Calculated properties

Compound  Space group  Case  Theory  Remark  E_rel (reference: C2/m ordering, 44% unlike pairs) [meV per atom]
Sc2AlN3  Immm  -  RPBE  doubtful: it includes the strain energy of another functional's geometry  14.05
Sc2InN3  Immm  -  DFT (PBEsol)  -  8.953
HfNb2C3  C2/m  C2/m order with 39% unlike pairs  LDA (VWN)  doubtful: it includes the strain energy of another functional's geometry  5.225
Zr3CN2  C2/m  C2/m order with 50% unlike pairs  TPSS  doubtful: it includes the strain energy of another functional's geometry  0.182
TiWTa2  C2/c  -  SCAN  doubtful: it includes the strain energy of another functional's geometry  -1.419